At the r2SCAN+rVV10 level, free-standing α-Al2O3 in the corundum structure (R-3c, (0001) slab, thickness = 8 cation layers) (indexed on a 4.8 × 4.8 × 13.0 Å cell, with 1 × (O replaced by NH) on each face per 20 Å² cell) (remark: not checked against measurements) shows a surface stress component parallel to the 4.75 Å lattice vector (positive = tensile) of -8.32 N/m, a surface stress σ_s perpendicular to the 4.75 Å cell vector (negative if compressive) of -8.18 N/m and a shear surface stress along the 4.75 Å cell edge (absolute value) of 0.29 N/m.
According to r2SCAN+rVV10, free-standing SnO2 in the rutile structure (P42/mnm, (101) slab, thickness = 6 cation layers) (with 1 × (O replaced by NH) on each face per 27 Å² cell) (remark: not checked against measurements) has a surface stress component parallel to the 4.75 Å lattice vector (positive = tensile) of 2.69 N/m, a surface stress σ_s perpendicular to the 4.75 Å cell vector (negative if compressive) of 2.11 N/m and a shear surface stress along the 4.75 Å cell edge (absolute value) of 0.00 N/m.